First-principles data

1. monoclinic BiSe2 in C2/m, temperature: 300: Boltzmann equation in PET-OMAD, on a structure that the potential relaxed and DFT didn't mean phonon thermal conductivity κph at 300 K from the Peierls-Boltzmann equation with a learned interatomic potential 0.80 W/mK, highest principal lattice thermal conductivity at 300 K from the Peierls–Boltzmann equation with a machine-learned force field 1.29 W/mK, isotropic average of κl at 300 K in the absence of isotopic disorder (MLFF-based Boltzmann transport calculation) 0.80 W/mK, average phonon broadening relative to mode frequency at 300 K from the BTE with a machine-learning force field 4.27 %, relative coherence contribution to the lattice thermal conductivity at 300 K (BTE, machine-learned potential) 15.57 %, 4-phonon scattering normalised by total scattering for heat-transporting modes at 300 K (phonon Boltzmann equation, MLFF) 15.1 %